tungsten-doped rutile GeO₂ (P42/mnm), 2.08% Ge-site substitution, 7.5×10²⁰ cm⁻³, periodic array of neutral dopants, at the undoped r2SCAN lattice, site symmetry mmm, no spin-orbit coupling / r2SCAN (remark: not checked against measurements; another form is close in energy, and other methods may prefer it; dopant states pin the Fermi level, so the carrier count is an estimate) / calculated ⟨E⟩ − Ev of the majority-spin impurity band in the bandgap: 1.65 eV / calculated lower edge of the majority-spin in-gap impurity band relative to the VBM: 1.64 eV / calculated top of the majority-spin in-gap impurity band relative to the VBM: 1.65 eV / proportion of majority-spin in-gap impurity band states occupied by electrons: 100 % / W site-projected character of the majority-spin impurity band (IB) within the bandgap: 78 % / percentage of the dopant-induced majority-spin band in the gap residing on the atoms next to tungsten: 6 %
Zn₂SnO₄ (P₄₁₂₂) with a 3.12% Mo fraction on the Zn sublattice (7.7×10²⁰ cm⁻³), periodic array of neutral dopants, site beside 6 O, at the undoped r2SCAN lattice, no spin-orbit coupling / r2SCAN (remark: not checked against measurements) / calculated ⟨E⟩ − Ev of the majority-spin impurity band in the bandgap: 1.74 eV / calculated lower edge of the majority-spin in-gap impurity band relative to the VBM: 1.55 eV / calculated top of the majority-spin in-gap impurity band relative to the VBM: 1.88 eV / proportion of majority-spin in-gap impurity band states occupied by electrons: 100 % / Mo site-projected character of the majority-spin impurity band (IB) within the bandgap: 79 % / percentage of the dopant-induced majority-spin band in the gap residing on the atoms next to molybdenum: 13 %